Computed values

Compound; Space group; Functional; Remark; Result
Mg₂Zn₅S₇; R3m; r2SCAN; -; hole mass (harmonic mean over directions) 0.563 m_e
Al₆WO₁₂; R3̄; HISS; doubtful; hole mass (harmonic mean over directions) 1.002 m_e
Au₂In₂SeS₃; Cm; TASK; -; hole mass (harmonic mean over directions) 0.784 m_e
Sr₂La₂NaLiS₂Se₄; Amm2; r2SCAN; -; "hole mass (harmonic mean over directions) 1.078 m_e; highest zone-centre vibration of the computed cell 419.5 cm⁻¹"
MgCd₂Zn₂Se₅; R3m; PBEsol; -; "hole mass (harmonic mean over directions) 0.265 m_e; shear modulus (Hill average) 18.39 GPa; Young's modulus (Hill average) 49.59 GPa; elastic constant C11 79.51 GPa; elastic constant C12 43.14 GPa"
MgCd₃SeS₃; R3m; LMBJ; -; hole mass (harmonic mean over directions) 0.621 m_e
Cd₂Sn₂S₃Se; R3m; optB88-vdW; doubtful: the gap is so narrow that the bands may be inverted; hole mass (harmonic mean over directions) 0.328 m_e
K₂GeMoN₄; I4̄; SOGGA; -; hole mass (harmonic mean over directions) 1.375 m_e
Na₂La₂SeS₃; Cm; PBEsol; -; "hole mass (harmonic mean over directions) 0.904 m_e; shear modulus (Hill average) 23.38 GPa; Young's modulus (Hill average) 58.60 GPa; highest zone-centre vibration of the computed cell 245.1 cm⁻¹; energy of mixing from NaLaSe2 and NaLaS2 in the R-3m structure 2.888 meV/atom; Poisson's ratio (Hill average) 0.253"
RbLiMg₃O₄; Cm; LDA; doubtful; hole mass (harmonic mean over directions) 1.702 m_e
RbKAuBi; P21/m; PBEsol; doubtful; hole mass (harmonic mean over directions) 1.477 m_e
Sc6InN7; R-3; EV93; -; hole mass (harmonic mean over directions) 0.459 m_e